Computed values

At the PBEsol level, antiperovskite K$_{3}$BrO (keeping the K$_{3}$AuO lattice) shows a m$_{e}$* of 0.34 m_0.
At the r2SCAN level, Hf2CN in P-6m2 shows a formation energy of -1.38 eV/atom.